| formula | space group | system | theory | remark | smallest-magnitude principal value of the ¹³C hyperfine tensor [MHz] | principal ¹³C hyperfine coupling constant of intermediate magnitude [MHz] | ¹³C hyperfine tensor eigenvalue with the largest absolute value [MHz] | part of the ¹³C hyperfine constant a_iso due to core-electron spin polarization [MHz] |
|---|---|---|---|---|---|---|---|---|
| 4H-carborundum | - | C_{Si}-S_{C} associate, 4H polytype, charge +1, spin 1/2, on the hexagonal site of C and the quasi-cubic site of Si, about Cs symmetry, nucleus: C with 4 Si at 1.88 to 1.90 Å, 4.38 Å from the atom with the most spin | hybrid DFT (HSE06) | - | 15.4 | 15.4 | 19.9 | -1.17 |
| C | Fd-3m | Be on C's site next to interstitial C, charge -1, spin 1/2, about C1 symmetry, nucleus: C with 4 C at 1.48 to 1.56 Å, 2.05 Å from the atom with the most spin | hybrid DFT (HSE06) | this charge is never the stable one | 46.7 | 47.5 | 58.0 | -1.72 |